First-principles data

[r2SCAN] Ni₂TiScH₆ in Amm2: electrons per atom (filled shells, H 1s) = 1.2, band centre from the Fermi level (filled shells, H 1s) = -6.55 eV
[r2SCAN] Hf2Ti3In3 in Immm: mean Bader charge (Hf) = 0.41 e, mean Bader charge (Ti) = 0.80 e, mean Bader charge (In) = -1.07 e